Computed values

Compound, Space group, Case, Theory, Remark, Result
the gas-phase abstraction NbF5 + H → NbF4 + HF, -, -, transition-state theory with Eckart tunneling on r2SCAN-D4//ωB97X-D3(BJ), not checked against measurements, "log10 of the rate constant in cm³ molecule⁻¹ s⁻¹ (100 °C, high-pressure limit) -16.4; log10 of the rate constant in cm³ molecule⁻¹ s⁻¹ (200 °C, high-pressure limit) -15.1; log10 of the rate constant in cm³ molecule⁻¹ s⁻¹ (300 °C, high-pressure limit) -14.3; log10 of the rate constant in cm³ molecule⁻¹ s⁻¹ (400 °C, high-pressure limit) -13.7"
dissociative splitting of O2(ads) to 2 O(ads) over Al-terminated Al3Ta (110), -, -, optB88-vdW//rev-vdW-DF2, "the same calculation in rev-vdW-DF2 missed its lab check; it probably has a faster way to split; no saddle, as the path falls straight to the products; a reactant or product has no intact minimum", energy of the proposed path's top relative to the gas-phase reactant -3.04 eV
amorphous oxide of In and Ga in the atomic ratio 3:1, -, "In atom (bonded to 5 O; to 6 O without the defect; 2.50 Å from the defect) at an O vacancy (charge +2; the missing O was bonded to 4 In and 1 Ga; nearest metals Ga at 2.2 Å, In at 2.2 Å, In at 2.4 Å, In at 2.5 Å and In at 2.6 Å)", HSE06 on r2SCAN geometries, "such values missed their lab check, which had only other elements; a learned potential made the glass; includes a lasting rearrangement of the glass", quadrupole coupling C_Q of ¹¹⁵In -73 MHz
gaseous MnI(CO)2, -, name: dicarbonyliodomanganese, ωB97X-D3(BJ), -, Mn-I distance 2.511 Å; Mn-C distance (center to ligand) 2.030 Å; C-Mn-C angle 100 degrees; C-Mn-I angle 130 degrees
gaseous RhI4⁻, -, anion of: rhodium tetraiodide, ωB97M-V//ωB97X-D3(BJ), a ground state's spin is unsure, ground-state spin multiplicity 1
"methylated amorphous SiO2 as a model for SiOCH, with 2.8 Si–CH3 nm⁻² and 1.4 OH nm⁻²", -, "reaction O-[C3H9Si]* + AlEt3 → O-AlEt2* + [C3H9Si]Et (AlEt3 = triethylaluminium) at a full inhibitor layer of (dimethylamino)trimethylsilane (bound by SiMe3(NMe2) + H* → SiC3H9* + C2H7N; 0.7 per nm²), cell footprint 1.45 nm², gas pressure set to 10 Pa", transition-state theory on ωB97M-V//r2SCAN+rVV10, not checked against measurements; one patch of a glass that a learned potential made; the slab may have a lower form; with estimated vibrations, log10 of the rate constant of the reaction from the adsorbed state in s⁻¹ (250 °C) -5.3
m-hafnium oxide, -, "iridium in an interstitial position (Ir_i), M_tot = 1 μ_B at q = +2, M_tot = 0 μ_B at q = +1", HSE06 hybrid DFT, such values missed their lab check, emission width at 0 K (electron capture at charge +2) 0.50 eV
CaCd2, P6_3/mmc, DFT-r2SCAN optimised crystal structure, HSE06 hybrid DFT, -, ballistic conductance per area (across the (0001) plane) 0.346 ×10¹⁵ S/m²; ballistic conductance per area (across the (10-10) plane) 0.370 ×10¹⁵ S/m²; ballistic conductance per area (across the (11-20) plane) 0.390 ×10¹⁵ S/m²; ballistic conductance per area (across the (10-11) plane) 0.392 ×10¹⁵ S/m²
Ti on Mo's site beside O on S's site in free-standing monolayer 2H-MoS2, -, -, HSE06 hybrid DFT, "may be a broken-symmetry spin state; such sites, shapes and spins missed their lab check", net spin moment (charge 0) 0.0 μB
D019 Al3Y, -, DFT-r2SCAN optimised crystal structure, r2SCAN + Boltzmann transport with a constant relaxation time, this method missed its lab check on Hall coefficients for a constant mean free path; so anisotropic that a polycrystal's value can lie far from the mean, ordinary weak-field Hall coefficient at 295 K (negative if electron-like) (field along a) 4.20 ×10⁻¹⁰ m³/C; ordinary weak-field Hall coefficient at 295 K (negative if electron-like) (field along c) 2.19 ×10⁻¹⁰ m³/C; ordinary weak-field Hall coefficient at 295 K (negative if electron-like) (averaged over directions) 3.53 ×10⁻¹⁰ m³/C
4H-silicon carbide, -, "oxygen atom occupying a carbon lattice site (O_C), 4H polytype, charge +2, C3v symmetry, atom: the defect's O, with 4 Si as neighbours", r2SCAN meta-GGA, -, "on-site force constant (stiffest axis, with all other atoms held) 8.64 eV/Å²; on-site force constant (middle axis, with all other atoms held) 8.51 eV/Å²; on-site force constant (softest axis, with all other atoms held) 8.37 eV/Å²"
elementary step cyclo[C(CHCH2)CHCHCHCHCH]* + O* -> cyclo[C(CHCH)CHCHCHCHCH]* + OH* on the Mo(321) surface, -, -, harmonic transition-state theory on rev-vdW-DF2, this method missed its lab check on barriers, "log10 of the forward rate constant in s⁻¹ (200 °C, per site at unit coverages) -0.9; log10 of the forward rate constant in s⁻¹ (300 °C, per site at unit coverages) 1.6; log10 of the forward rate constant in s⁻¹ (400 °C, per site at unit coverages) 3.3; log10 of the backward rate constant in s⁻¹ (300 °C, per site at unit coverages) 5.4"
RuH(PF3)* ⟶ Ru(PF3)* + H* dissociation on the mixed Ru/Si-terminated (110) facet of RuSi (CsCl type), -, -, rev-vdW-DF2, this method puts whole depositions too far uphill, reaction energy (each species adsorbed separately) 0.50 eV
aqueous [Ni(C2H7NO)(H2O)4]²⁺, -, "octahedral, triplet, ligand bound by 1 alcohol OH and 1 amine N, protonated at coordinated alcohol O; ligand, in any protonation state: ethanolamine", ωB97M-V/SMD//B3LYP-D4 with no outer waters, -, intrinsic atomic orbital charge on Ni 1.38 e; intrinsic atomic orbital charge on the ethanolamine ligand 0.25 e; mean intrinsic atomic orbital charge per water ligand 0.09 e; intrinsic atomic orbital charge on the most positive H 0.435 e; spin population on Ni 1.76
SiO2/Ge(001) interface, -, Ge atom (bonded to 4 Ge at 2.44 to 2.47 Å; 8.0 Å into the Ge from the interface) in a stack, PBEsol ΔSCF on HSE06 geometries, atoms' shifts narrowly missed their lab check; one small model of the interface, core-level Ge 2p binding-energy shift (relative to the mean line inside the Ge) 0.00 eV; initial-state part of the Ge 2p shift (relative to the mean line inside the Ge) 0.00 eV; final-state (screening) part of the Ge 2p shift (relative to the mean line inside the Ge) 0.00 eV
Rh(CH2CHCH2)3(a) → Rh(CH2CHCH2)2(CH2CHCH)(a) + H(a) on RhAl(110)-Al/Rh, -, -, r2SCAN+rVV10//rev-vdW-DF2, "the same calculation in rev-vdW-DF2 missed its lab check; the barrier may be too low, as DFT didn't follow the whole path", activation barrier from the adsorbed reactant 0.59 eV; energy of the transition state relative to the gas-phase reactant -0.45 eV
one Cu atom on a free-standing 1H-WS2 sheet with an O impurity on one S site of the upper surface, -, at the saddle point for penetration through the sheet, r2SCAN+rVV10, -, height above the sheet's mid-plane -0.09 Å; Bader charge of Cu 0.25 e; Hirshfeld moment of Cu 0.06 μB; net spin moment 1 μB; shortest Cu-S distance 2.19 Å; shortest Cu-W distance 2.34 Å
oxidation of the Ge-H bond in the SiGe cluster model Ge(SiH3)2(OH)-H by aqueous peracetic acid, -, "3 additional explicit water molecules, 1 M etchant, single-step oxidation", LC-ωPBE-D3(BJ)/SMD//B3LYP-D4, "this method missed its lab check; B3LYP-D4 and ωB97M-V disagree, so the saddle may be misplaced; ωB97M-V's barriers for Ge and SiGe are far above those from measured etch rates", "Gibbs energy barrier at 25 °C (largest rise from the reactants or any minimum reached first) 147.4 kJ/mol; log10 of the Eyring rate per bond in s⁻¹ (25 °C, 1 mol/L of etchant) -13.0"
NiAs-type PtSb, P6_3/mmc, DFT-r2SCAN optimised crystal structure, r2SCAN meta-GGA, -, mean Fermi velocity 9.36 ×10⁵ m/s
Pt2Al3, P-3m1, "(11-20)-oriented single crystal, current in the (11-20) plane at 90° to [0001], completely diffuse boundary scattering at the surfaces", r2SCAN + a Boltzmann size-effect model, not checked against measurements; its bulk resistivity comes from a calculation that missed its lab check, thin-film resistivity at 295 K (5 nm thick) 17.0 μΩ cm; thin-film resistivity at 295 K (10 nm thick) 11.6 μΩ cm; thin-film resistivity at 295 K (20 nm thick) 8.49 μΩ cm
tetragonal rutile tin dioxide, -, "vacant tin site (Va_Sn), charge -3, spin 1/2, about C1 symmetry, nucleus: Sn with 6 O at 2.01 to 2.08 Å, 2.06 Å from the atom with the most spin", r2SCAN on HSE06 geometries, the isotropic part lacks core polarization, isotropic ¹¹⁹Sn hyperfine coupling a 259 MHz; axial ¹¹⁹Sn hyperfine coupling b (A∥ = a + 2b) 5.45 MHz
amorphous TiO2 with 4.1 OH per nm², -, "reaction [C5H7O2]* + HfCl4 → Cl* + [C5H7O2]HfCl3* at a full inhibitor layer of acetylacetone (enol) (bound by Hacac + OH* → C5H7O2* + H2O; 2.0 per nm²), 1.46 nm² cell, gas at 10 Pa", transition-state theory on rev-vdW-DF2//r2SCAN+rVV10, "not checked against measurements; a higher saddle may lie on the way; one patch of a glass that a learned potential made; the product can fall back, so it assumes a further step that takes 1 s; with estimated vibrations", "log10 of the net rate per site in s⁻¹, ignoring competing reactions (150 °C) -9.6; log10 of the net rate per site in s⁻¹, ignoring competing reactions (250 °C) -7.8; log10 of the net rate per site in s⁻¹, ignoring competing reactions (350 °C) -8.1"
"initially bare Al(100), after adsorbing 18.9 Cl per nm²", -, "removal of one surface atom as AlCl(g), 1.27 nm² cell", RPBE//r2SCAN+rVV10, "not checked against measurements; a rebuilt layer, which a real surface needn't reach; an upper bound", "removal energy (at the easiest site found, with any ligands taken from the surface) -0.94 eV"
Ru_3 cluster adsorbed on Rh(111), -, minimum-energy surface-parallel geometry, DFT (PBEsol), its magnetic state differs between methods, shortest Ru-Ru distance within the cluster 2.43 Å; shortest distance to a surface Rh atom 2.48 Å; net Bader charge on the cluster 0.39 e; net Hirshfeld spin moment on the cluster 0.0 μB; adhesion energy against the free cluster frozen in this shape (positive if bound) 9.74 eV
the first transition state in the aqueous cleavage of the Ge-O bond of Ge(OH)3-OSi(OH)3 (a cluster model of SiGe's oxide) by HF, -, "3 further explicit waters, etchant at 1 mol/L, associative path; at this point: Ge-F forms", ωB97M-V/SMD//B3LYP-D4, -, Ge-O Wiberg bond order (bond to the leaving group) 0.69; intrinsic atomic orbital charge on the central Ge 1.78 e; intrinsic atomic orbital charge on the leaving O -0.98 e; Ge-F Wiberg bond order (forming bond) 0.16
"aqueous In(OH)2(H2O)-NH2 + H3PO4 reaction (In–N cleavage, InN cluster model)", -, "3 extra explicit H2O, [etchant] = 1 M, incoming ligand coordinates to the metal first", B3LYP-D4/C-PCM, "this method missed its lab check; the metal has fewer neighbors than in many solids, so may react far more easily than its film; the metal may hold too few waters; ωB97M-V's barriers on metals are below measured ones", Gibbs energy rise at 25 °C (between the two points that set ωB97M-V's barrier) 63.1 kJ/mol
NbBe12, I4/mmm, DFT-r2SCAN optimised crystal structure, HSE06 + Boltzmann transport with a constant mean free path, not checked against measurements, "transverse orbital magnetoresistance Δρ/ρ (averaged over three axes, with field times mean free path at 100 T nm) 2.2 %; transverse orbital magnetoresistance Δρ/ρ (averaged over three axes, with field times mean free path at 1000 T nm) 47 %; longitudinal orbital magnetoresistance Δρ/ρ (averaged over three axes, with field times mean free path at 100 T nm) 1.1 %; longitudinal orbital magnetoresistance Δρ/ρ (averaged over three axes, with field times mean free path at 1000 T nm) 24 %"
Mn segregant at the Ta-terminated Mo(110)/WC-type TaN(0001) coincidence interface, -, "1 solute per 1.05 nm², 15:14 surface unit cell match, twist angle 0.4°, TaN strain 1.4% and -0.7%", r2SCAN meta-GGA, "not checked against measurements; an idealized interface, with no sites tried inside the TaN", segregation energy from a substitutional site in bulk Mo (negative if bound) (most stable site) -0.13 eV
monoclinic gallium oxide, -, "copper hopping between interstitial positions, path: the lowest for long-range travel along one line, charge +1", HSE06 hybrid DFT, not checked against measurements, lowest principal value of the saddle's elastic dipole less the ground state's orientation average (positive if it expands the crystal) -0.8 eV; middle principal value of the saddle's elastic dipole less the ground state's orientation average (positive if it expands the crystal) -0.8 eV; highest principal value of the saddle's elastic dipole less the ground state's orientation average (positive if it expands the crystal) 0.0 eV
gallium arsenide, -, "erbium atom occupying a gallium lattice site (Er_Ga), uncharged defects, concentration 1×10^20 cm^-3", r2SCAN + T-matrix and Boltzmann transport, this method missed its lab check, mean phonon-defect scattering rate from the mass change alone (0.5 THz) 0.023 ns⁻¹; mean phonon-defect scattering rate from the mass change alone (1 THz) 0.59 ns⁻¹; mean phonon-defect scattering rate from the mass change alone (1.5 THz) 9.5 ns⁻¹; mean phonon-defect scattering rate from the mass change alone (2 THz) 54 ns⁻¹; mean phonon-defect scattering rate from the mass change alone (3 THz) 20 ns⁻¹; mean phonon-defect scattering rate from the mass change alone (4 THz) 6.4 ns⁻¹
a free-standing (001) film of 6 cation layers cut from tetragonal (P42/nmc) ZrO2, -, "indexed on a 3.6 × 3.6 × 5.2 Å cell, with 4 H2O taken up on each face per 26 Å² cell", r2SCAN+rVV10, not checked against measurements; it may have no barrier to the lower form; only metastable, mean Bader charge of H2O bound to no cations (at the surface) 0.00 e; mean bond length of H2O bound to 2 cations (at the surface) 2.46 Å; mean Bader charge of H2O bound to 2 cations (at the surface) -0.02 e
dissociative attachment process e + TaHF2 → F⁻ + TaHF in the gas phase, -, -, PBE0-D3(BJ)//ωB97X-D3(BJ), not checked against measurements; a ground state's spin is unsure, thermochemical threshold energy at 0 K 3.57 eV